First-principles data

[rSCAN] (100)-oriented Al3As2Sb surface in I-4m2, 8.3 Å film: electron affinity = 4.2 eV
[DFT-LDA] La4N2S3 in Pnnm, (100) surface, 6.8 Å film (remark: doubtful: the cells may differ in a second way, such as a distortion that only some of them made, so their differences needn't come from the stated change): electron affinity = 3.5 eV
[DFT (PBEsol)] Ca4SeO3 in Pm-3m: density = 3.480 g/cm³, mean distance to the nearest neighbour = 2.578 Å, lattice constant a = 5.156 Å, mean distance from Se to its 6 nearest neighbours = 2.578 Å, mean distance from O to its 6 nearest neighbours = 2.578 Å
[DFT (PBEsol)] Li4PbSe2I2 in P4/mmm, substitutional Sb impurity at the Se site, 12.5% Sb: lattice constant a = 4.707 Å, lattice constant c = 11.20 Å, mean distance from the doped site to its 4 nearest neighbours = 2.671 Å, change in volume per atom = 1.425 %
[DFT-LDA] Co4NiSi10 in P-1: density of states within about 0.4 eV of the Fermi level = 0.292 states/eV per atom
[DFT (PBE)] rhombohedral BiFeO3, substitutional Sn impurity at the Bi site, 1 in 6: substitution energy = 0.1 eV
[RPBE+D3] ordered In0.5Al0.25Ga0.25S0.25Se0.75 in P3m1, substitutional Ge impurity at the Al site, 1 in 4 (remark: doubtful: the moment doesn't fit the electron count, so bands are partly filled on this k-mesh): theoretical gap between filled and empty levels = 0.000 eV
[DFT (PBE)] ZrMoTe8 in P422: formation energy = -0.3 eV/atom
[DFT (PBE)] Se in P3121, substitutional Sb impurity, under -0.8% of biaxial strain in the (0001) plane, 1 in 27: lattice constant a = 4.029 Å, lattice constant c = 5.318 Å, mean distance from the doped site to its 2 nearest neighbours = 2.672 Å, change in volume per atom = 0.699 %
[DFT-LDA] GeIn2Te4, substitutional Cl impurity at the Te site (6-fold site) in a sheet, 25% Cl (remark: doubtful): work function = 4.6 eV
[DFT-LDA] 4H-Ag in P63/mmc, (0001) surface, 16.3 Å film (remark: doubtful: it includes the strain energy of another functional's geometry): surface energy = 1.2 J/m2 [measured: Ag (Fm-3m): mean surface energy = 1.14 J/m² (crystal-vapor)]
[DFT (PBEsol)] wurtzite GaAs in P63mc, neutral Ga on the As site, 36-atom cell, As-rich: formation energy = 2.5 eV
[DFT (PBE)] rutile VO2: density of states within about 0.2 eV of the Fermi level = 0.785 states/eV per atom
[DFT (PBEsol)] CdTe in P3m1, substitutional In impurity at the Cd site, 1 in 18: lattice constant a = 4.614 Å, lattice constant c = 7.508 Å, mean distance from the doped site to its 4 nearest neighbours = 2.895 Å, change in volume per atom = 1.063 %
[DFT (PBEsol)] (100)-oriented ThSbTe surface in P4/nmm, 8.8 Å film: ionization potential = 4.2 eV
[DFT (PBEsol)] SmOCl in P4/nmm: lattice constant a = 3.918 Å, lattice constant c = 6.708 Å, density = 6.510 g/cm³, mean distance to the nearest neighbour = 2.540 Å, shortest distance between two atoms = 2.282 Å [measured: a = 3.982, c = 6.721 Å (PbFCl type)]
[DFT-LDA] (110)-oriented NbAs surface in I41md, 7.3 Å film: work function = 4.3 eV
[DFT (PBE)] Ru2Pt in R32: density of states within about 0.4 eV of the Fermi level = 1.113 states/eV per atom
[optB86b-vdW] (110)-oriented chalcopyrite ZnGeAs2 surface in I-42d, 4.1 Å film: ionization potential = 5.5 eV
[PET-MAD-S 1.6 (machine-learned potential)] zinc-blende ZnS in F-43m, (110) surface, 3.8 Å film: surface energy = 0.5 J/m2
[MACE-MPA-0 (machine-learned potential)] RuRh in R-3m: formation energy = 0.1 eV/atom
[r2SCAN+rVV10] (010)-oriented Ge2Sb2Te5 surface in Cm, 12.0 Å film: ionization potential = 4.7 eV
[WC] LiZnSb in Pmmn, substitutional Ge impurity at the Sb site, under +0.5% of biaxial strain in the (100) plane, 25% Ge: density of states within about 0.4 eV of the Fermi level = 0.210 states/eV per atom
[HSE06 hybrid DFT] MgCl2 in Pmma, two-dimensional (2D) nanosheet, 1 layer: ionization potential = 8.5 eV